Simulation summary

[optB88-vdW] HfTaSe₄ in P2/m: DOS near EF (about ±0.2 eV) = 0.348 states/eV per atom
[DFT (PBEsol)] dimanganese antimonide (Mn₂Sb) in P4/nmm, (100) slab, 7.7 Å thick film (remark: not the ground state; doubtful: the cells may differ in a second way, such as a distortion that only some of them made, so their differences needn't come from the stated change): DOS near EF (about ±0.2 eV) = 0.883 states/eV per atom, electron spin polarization in an energy window around EF = -10.23 %, maximum atom-resolved spin moment = 3.335 μB